Computed values

We ran ωB97X-D3(BJ) on gaseous CoCl2(PMe3)⁺ (triplet, cation of: dichloro(trimethylphosphine)cobalt) and found that its shortest Co-Cl distance (center to ligand) is 2.066 Å, its longest Co-Cl distance (center to ligand) is 2.077 Å, its Co-P distance is 2.248 Å, its Cl-Co-Cl angle is 174 degrees, its smallest Cl-Co-P angle is 91 degrees and its largest Cl-Co-P angle is 95 degrees. When monolayer MoSe<sub>2</sub> capped with one layer of H-WSTe (inner S, central W, outer Te) in the AbA CbC arrangement (sites labeled bottom to top, uppercase for anions and lowercase for cations, strained to the same lattice parameter) is calculated with r2SCAN+rVV10 (remark: not checked against measurements), the valence band maximum relative to the vacuum above (at Γ) is -3.861 eV, the share of the valence band maximum on layer 1 from the bottom is 53 %, the share of the valence band maximum on layer 2 from the bottom is 47 %, the conduction band minimum relative to the vacuum above (at 0.56 of the way from Γ to K) is -3.061 eV, the share of the conduction band minimum on layer 1 from the bottom is 5 % and the share of the conduction band minimum on layer 2 from the bottom is 95 %.